First-principles data

harmonic transition-state theory on RPBE//rev-vdW-DF2 predicts that the reaction CC(O)CHC(C)O* → CHC(C)O* + CCO* on Rh(211) has a decadic logarithm of the forward rate coefficient in s⁻¹ at 200 °C of 4.3, a decadic logarithm of the forward rate coefficient in s⁻¹ at 300 °C of 6.1, a decadic logarithm of the forward rate coefficient in s⁻¹ at 400 °C of 7.3 and a log10(k_rev/s⁻¹) at 300 °C, per site at unit coverages of 1.0. harmonic transition-state theory on r2SCAN+rVV10//rev-vdW-DF2 predicts that Al(CH3)3I(a) → Al(CH3)3(a) + I(a) on the Mo(110) facet (remark: the same calculation in rev-vdW-DF2 missed its lab check on barriers; an adsorbate has partly split; a pose with a barely broken bond is lower; further bonds break past the saddle) has a decadic logarithm of the forward rate coefficient in s⁻¹ at 200 °C of 12.6, a decadic logarithm of the forward rate coefficient in s⁻¹ at 300 °C of 12.7 and a decadic logarithm of the forward rate coefficient in s⁻¹ at 400 °C of 12.7. harmonic transition-state theory on optB88-vdW//rev-vdW-DF2 gives bond scission in SiCl2I2* yielding SiCl2I* + I* on Si-terminated TiSi(210) (axes chosen so that b < c < a) (remark: the same calculation in rev-vdW-DF2 missed its lab check on barriers; an adsorbate has partly split; the barrier may be too low, as DFT didn't follow the whole path; it probably has a faster way to split) a decadic logarithm of the forward rate coefficient in s⁻¹ at 200 °C of 12.2, a decadic logarithm of the forward rate coefficient in s⁻¹ at 300 °C of 12.3 and a decadic logarithm of the forward rate coefficient in s⁻¹ at 400 °C of 12.3. harmonic transition-state theory on optB88-vdW//rev-vdW-DF2 predicts that dissociation of adsorbed CH3CH2CH2C into CH3CH2CHC* and H* on Al-terminated θ-CuAl2(001) (remark: the same calculation in rev-vdW-DF2 missed its lab check on barriers; the surface itself rearranges) has a decadic logarithm of the forward rate coefficient in s⁻¹ at 200 °C of 2.7, a decadic logarithm of the forward rate coefficient in s⁻¹ at 300 °C of 4.6, a decadic logarithm of the forward rate coefficient in s⁻¹ at 400 °C of 5.9 and a log10(k_rev/s⁻¹) at 300 °C, per site at unit coverages of 8.1. harmonic transition-state theory on rev-vdW-DF2 predicts that the conversion of the adsorbates Al(CH3CH(CH2)CH3)3F and RuF4 into the adsorbates Al(CH3CH(CH2)CH3)2F and Ru(CH3CH(CH2)CH3)F4 on RuAl(100) terminated by aluminum (remark: this method missed its lab check on barriers; the barrier may be too low, as DFT didn't follow the whole path) has a lg(kf/s⁻¹) at 200 °C, site-normalised, unit coverages of 0.4, a lg(kf/s⁻¹) at 300 °C, site-normalised, unit coverages of 2.5, a lg(kf/s⁻¹) at 400 °C, site-normalised, unit coverages of 4.0 and a log10(k_rev/s⁻¹) at 300 °C, per site at unit coverages of 3.4. harmonic transition-state theory on rev-vdW-DF2 gives the reaction Ti(N(CH3)2)3(Cp)* → Ti(cyclo[CCHCHCHCH])(N(CH3)2)3* + H* on Si-terminated C54-TiSi2(111) (remark: this method missed its lab check on barriers; the surface itself rearranges; no saddle, as the path falls straight to the products) a decadic logarithm of the forward rate coefficient in s⁻¹ at 200 °C of 2.6, a decadic logarithm of the forward rate coefficient in s⁻¹ at 300 °C of 4.2, a decadic logarithm of the forward rate coefficient in s⁻¹ at 400 °C of 5.4, a log10(k_rev/s⁻¹) at 300 °C, per site at unit coverages of 3.9 and a common logarithm of the reaction probability per molecule striking the surface from the gas at 300 °C of -6.1. harmonic transition-state theory on optB88-vdW//rev-vdW-DF2 gives SiCl2F(a) → SiClF(a) + Cl(a) on the Si-terminated (110) face of Mo3Si (remark: the same calculation in rev-vdW-DF2 missed its lab check on barriers) a decadic logarithm of the forward rate coefficient in s⁻¹ at 200 °C of 9.0, a decadic logarithm of the forward rate coefficient in s⁻¹ at 300 °C of 9.7, a decadic logarithm of the forward rate coefficient in s⁻¹ at 400 °C of 10.2 and a log10(k_rev/s⁻¹) at 300 °C, per site at unit coverages of 11.6. harmonic transition-state theory on optB88-vdW//rev-vdW-DF2 gives the dissociation of adsorbed IrF into adsorbed Ir and F on Ir(111) with 2.9 preadsorbed I atoms per nm² (1.03 nm² cell) (remark: the same calculation in rev-vdW-DF2 missed its lab check on clean surfaces' barriers) a decadic logarithm of the forward rate coefficient in s⁻¹ at 200 °C of -0.2, a decadic logarithm of the forward rate coefficient in s⁻¹ at 300 °C of 2.0, a decadic logarithm of the forward rate coefficient in s⁻¹ at 400 °C of 3.6 and a log10(k_rev/s⁻¹) at 300 °C, per site at unit coverages of 8.8. harmonic transition-state theory on r2SCAN+rVV10//rev-vdW-DF2 gives the Langmuir–Hinshelwood step NiCl2* + H* → NiCl* + HCl* on the Ni-terminated (100) face of δ-Ni2Si (lattice parameters b < a < c) (remark: the same calculation in rev-vdW-DF2 missed its lab check on barriers; the saddle has no imaginary mode on a rigid slab) a lg(kf/s⁻¹) at 200 °C, site-normalised, unit coverages of 0.3, a lg(kf/s⁻¹) at 300 °C, site-normalised, unit coverages of 2.6, a lg(kf/s⁻¹) at 400 °C, site-normalised, unit coverages of 4.2 and a log10(k_rev/s⁻¹) at 300 °C, per site at unit coverages of 9.7. harmonic transition-state theory on RPBE//rev-vdW-DF2 gives the reaction chain-C6* → CCCC* + C2* on Si-terminated IrSi(011) (axes b < a < c) (chain-C6: a chain of bare carbon atoms) a decadic logarithm of the forward rate coefficient in s⁻¹ at 200 °C of -9.0, a decadic logarithm of the forward rate coefficient in s⁻¹ at 300 °C of -5.1, a decadic logarithm of the forward rate coefficient in s⁻¹ at 400 °C of -2.5 and a log10(k_rev/s⁻¹) at 300 °C, per site at unit coverages of 1.1. harmonic transition-state theory on rev-vdW-DF2 predicts that CH3C(C)C(CH2)CH2* + O* → CH3C(C)C(CH)CH2* + OH* on Ru(10-15) (remark: this method missed its lab check on barriers; a much lower path may exist) has a lg(kf/s⁻¹) at 200 °C, site-normalised, unit coverages of -5.8, a lg(kf/s⁻¹) at 300 °C, site-normalised, unit coverages of -2.6, a lg(kf/s⁻¹) at 400 °C, site-normalised, unit coverages of -0.3 and a log10(k_rev/s⁻¹) at 300 °C, per site at unit coverages of 1.4. harmonic transition-state theory on RPBE//rev-vdW-DF2 predicts that cyclo[CH(O)CHCHCHCHCHCHCH]* → cyclo[C(O)CHCHCHCHCHCHCH]* + H* on Cu(111) has a decadic logarithm of the forward rate coefficient in s⁻¹ at 200 °C of 9.3, a decadic logarithm of the forward rate coefficient in s⁻¹ at 300 °C of 10.1, a decadic logarithm of the forward rate coefficient in s⁻¹ at 400 °C of 10.7 and a log10(k_rev/s⁻¹) at 300 °C, per site at unit coverages of 4.7. harmonic transition-state theory on rev-vdW-DF2 gives the reaction Al(dmap)Cl* → AlCl* + dmap* on Al/Ni-terminated NiAl(110) (dmap: 1-dimethylamino-2-propoxide) (remark: this method missed its lab check on barriers; DFT didn't follow the whole path) a decadic logarithm of the forward rate coefficient in s⁻¹ at 200 °C of 0.4, a decadic logarithm of the forward rate coefficient in s⁻¹ at 300 °C of 2.6, a decadic logarithm of the forward rate coefficient in s⁻¹ at 400 °C of 4.2 and a log10(k_rev/s⁻¹) at 300 °C, per site at unit coverages of 10.9. harmonic transition-state theory on rev-vdW-DF2 gives the formation of CH3* and SiH* from SiHCH3* on (10-11)-oriented hexagonal MoSi2 with a terminating Si layer (remark: this method missed its lab check on barriers) a decadic logarithm of the forward rate coefficient in s⁻¹ at 200 °C of 0.6, a decadic logarithm of the forward rate coefficient in s⁻¹ at 300 °C of 2.7, a decadic logarithm of the forward rate coefficient in s⁻¹ at 400 °C of 4.2 and a log10(k_rev/s⁻¹) at 300 °C, per site at unit coverages of 1.1. harmonic transition-state theory on optB88-vdW//rev-vdW-DF2 gives the surface reaction cyclo[CH2CH2CH2CHCHCH](ads) → chd(ads) + H(ads) on W(110) (chd: 1,3-cyclohexadiene) (remark: the same calculation in rev-vdW-DF2 missed its lab check on barriers) a decadic logarithm of the forward rate coefficient in s⁻¹ at 200 °C of 10.2, a decadic logarithm of the forward rate coefficient in s⁻¹ at 300 °C of 10.7, a decadic logarithm of the forward rate coefficient in s⁻¹ at 400 °C of 11.0 and a log10(k_rev/s⁻¹) at 300 °C, per site at unit coverages of 5.8. harmonic transition-state theory on RPBE//rev-vdW-DF2 predicts that the elementary step *CHNH → *HCN + *H on the Ni/Si-terminated (010) facet of NiSi in the cell setting with b < a < c has a decadic logarithm of the forward rate coefficient in s⁻¹ at 200 °C of 1.5, a decadic logarithm of the forward rate coefficient in s⁻¹ at 300 °C of 3.5, a decadic logarithm of the forward rate coefficient in s⁻¹ at 400 °C of 4.9 and a log10(k_rev/s⁻¹) at 300 °C, per site at unit coverages of 4.2.